Calculated properties

Q: What does LC-ωPBE-D3(BJ)/SMD//B3LYP-D4 give for the aqueous cleavage of the Si-O bond of Si(OH)2-O in the ring Si(OH)2O(SiH2O)4 (a cluster model of SiO2) by acid hydrolysis with H3O⁺ (3 further explicit waters, etchant at 1 mol/L, associative path) (remark: this method missed its lab check; probably too high, as the hydronium must stay beside the bond)?
A: The Gibbs energy barrier at 25 °C (largest rise from the reactants or any minimum reached first) is 84.2 kJ/mol and the log10 of the Eyring rate per bond in s⁻¹ (25 °C, 1 mol/L of etchant) is -2.0.